According to LDA, MnFePd2Ni4 (space group P4/mmm) has a net magnetic moment μ of 1.19 μB per atom.

At the r²SCAN level, V2CoGa (space group Ama2) shows an atomic volume of 12.5 A^3/atom.

At the vdW-DF3-opt2 level, TiCu6Al6 (space group Immm) shows a density of states within about 0.4 eV of the Fermi energy of 0.329 states/eV per atom.

At the r2SCAN+D3(BJ) level, C2N2S (space group Cmce) shows a median optical transition energy E_med of 7.743 eV.

At the MACE-MPA-0+D3(BJ) (machine-learned potential) level, ScSeCl (space group Pmmn) (remark: without LO-TO splitting) shows a maximum zone-center phonon frequency (no LO-TO splitting) of 309 1/cm.

At the PET-OMat-S (machine-learned potential) level, Sn2InLa6 (space group P-62m) shows an elastic constant C44 of 20.35 GPa, a Voigt-Reuss-Hill Poisson ratio ν_VRH of 0.359, a polycrystalline longitudinal elastic wave velocity vl of 2.874 km s⁻¹, a polycrystalline transverse sound velocity of 1.349 km s⁻¹ and an elastic Debye temperature θD of 139.6 K.

According to r2SCAN0, PS2 (space group C2) has a calculated direct band gap of 4.070 eV.

According to r²SCAN, La2Cu2AlInGa4 (space group Pmm2) has a mass density of 6.894 g/cm^3, a mean nearest-neighbor separation of 2.605 Å, an a of 4.297 Å, a lattice parameter b of 4.315 Å, a cell parameter along the c axis of 10.73 Å and a ⟨d⟩ from the Cu site to its 5 NNs of 2.487 Å.